Task: estimate the HSE06 result for ZrGeSi4N8 (I-4).
Answer: computed band gap 3.99 eV

Q: What does PET-OMAD-S (machine-learned potential) give for CaCu2In2S5 (calcium copper indium sulfide) (P1)?
A: The formation energy is -0.75 eV per atom.